{"compound": "Ga2SeS", "space_group": "P3m1, #156", "method": "PBE+D3(BJ)", "enthalpy of formation [eV atom⁻¹]": -0.6}
{"compound": "RuCoSn2 intermetallic", "space_group": "P6/mmm, #191", "method": "DFT (PBE)", "net magnetic moment μ [Bohr magnetons per atom]": 0.2}